Calculated properties

Crystal; Symmetry; Case; lab value; Functional; Calculated Eg^dir [eV]
In2GaAl2N5; I-4m2, tetragonal; -; -; HSE; 2.179
wurtzite CdO; P63mc; started as Cmc21; CdO (rocksalt, Fm-3m): smallest direct gap 2.3 eV (optical band gap); HSE12s; 1.403